[r²SCAN with HSE06 band edges] Ir3Si5 [#14], Ir vacancy, 4e site at (0.05, 0.25, 0.26), most favorable growth conditions for the defect (remark: further charges may be stable): formation energy with Fermi level in mid gap = 1.95 eV
[r²SCAN+rVV10 with HSE06 band edges] CaBr2·6H2O [#150], Cl atom occupying an O lattice site, 3e site at (0.3, 0, 0), most favorable growth conditions for the defect: formation energy with Fermi level in mid gap = 2.55 eV